| formula | system | functional | remark | N_s↑ − N_s↓ in the atom's PAW sphere [electrons] | p component of the local spin magnetization in the PAW sphere [electrons] | d component of the site-projected spin magnetisation (PAW sphere) [electrons] |
|---|---|---|---|---|---|---|
| a-InGaZnO₄ (cooling rate 270 K/ps) | In atom (neighbours O at 2.05, 2.05, 2.13, 2.33 and 2.34 Å; nearest metal Zn at 2.91 Å; 7.47 Å from the defect) at an O vacancy holding one H (charge 0; as H on metal; the missing O was bonded to 1 In, 1 Ga and 1 Zn; nearest metals Zn at 1.4 Å, Ga at 2.0 Å, In at 3.0 Å, In at 3.2 Å and Ga at 3.3 Å) | LAK on r²SCAN geometries | a learned potential made the glass; it may ionize in a larger cell; this form is never the stable one in HSE06 | 0.004 | 0.001 | 0.000 |